DFT results

Formula	Symmetry	Theory	Mean atomic volume [Å³/atom]
Fe5Pt6Pd	Cmmm	PET-OMat-S (machine-learned potential)	14.3
Au8SF6	No. 148	PET-MAD-S 1.6+D3(BJ) (machine-learned potential)	16.2
Mg3Ga3Si2SbO14	P321	r²SCAN	11.1
CsMg3CdSb3	No. 25	MACE-MPA-0 (machine-learned potential)	33.2